When Fe5Ga2Ge (I4/mmm) is calculated with GGA-PBEsol, the magnetic moment is 0.46 μB per atom.
When WFe3Ni4 (I4/mmm) is calculated with GGA-PBEsol, the magnetic moment is 0.88 μB per atom.